Crystal & Symmetry & Case & Functional & Result \\
\hline
Ba$_2$ZrPbO$_6$ & P4/mmm, No. 123 & uniaxial strain ε = -1.5% along [001] & PBE0@PBE & computed minimum vertical band gap 3.189 eV \\
Li$_3$Co$_3$VO$_8$ & C2/m, No. 12 & - & PBE+U & formation enthalpy -1.86 eV/atom \\